DFT results

Within HSE06, the (Ga_Sn–V_O) defect complex in rutile tin(IV) oxide (charge +2, spin 1/2, about Cs symmetry, nucleus: Sn with 6 O at 2.05 to 2.11 Å, 4.7 Å from the atom with the most spin, mean of 2 alike) (remark: the isotropic part lacks core polarization) is found to have an isotropic ¹¹⁹Sn hyperfine coupling constant A_iso of 19.7 MHz and an A_dip(¹¹⁹Sn) (A∥ = A_iso + 2A_dip) of -1.43 MHz.
Within HSE06, the (N_O–Sn_Hf) defect complex in monoclinic hafnium(IV) oxide (space group P2_1/c, #14) (charge +2, spin 1/2, on the O site with 3 Hf at a mean 2.08 Å, about C1 symmetry, nucleus: Sn with 6 O at 2.01 to 2.21 Å, part of the defect, 3.15 Å from the atom with the most spin) (remark: the isotropic part lacks core polarization) is found to have an isotropic ¹¹⁹Sn hyperfine coupling constant A_iso of -0.86 MHz and an A_dip(¹¹⁹Sn) (A∥ = A_iso + 2A_dip) of -0.86 MHz.